## dissociation of gaseous SnH(OH)3 into SnH(OH)2 and OH
PBE0-D3(BJ)//ωB97X-D3(BJ) results
remark: not checked against measurements
bond dissociation energy at 0 K: 3.75 eV

## CFI + I channel of gas-phase CFI2 dissociation
PBE0-D3(BJ)//ωB97X-D3(BJ) results
remark: not checked against measurements
bond dissociation energy at 0 K: 1.68 eV